{"formula": "GdPSe3S", "sg": "P-1, #2", "xc": "r2SCAN+rVV10", "exfoliation energy [meV/Å²]": 15.4, "exfoliation energy [meV/atom]": 57, "layer ionisation energy [eV]": 6.40, "layer electron affinity [eV]": 4.34}